crystal  system  theory  bond length of the newly formed I–Al bond in the product state [Å]
α-AlF₃(01-12), five-coordinated site  ligand transfer F* + HI → I* + HF, which hands I to a top Al atom (originally bonded to 5 F), 1.92 nm^2 surface supercell  r²SCAN+rVV10  3.03